When C16H16 [P-4n2] is calculated with r2SCAN+rVV10, the electron density of states mass is 1.2 m_e, the effective density of conduction states at 300 K is 3.4e+19 per cm³, the distance to the next conduction band is 0.05 eV, the hole mass is 10 m_e, the hole density of states mass is 20 m_e and the effective density of valence states at 300 K is 2.2e+21 per cm³.
We ran r2SCAN meta-GGA on ordered Ba0.5Sr0.5RhSn [P4mm] and found that its magnetic moment is 0.06 μB per atom.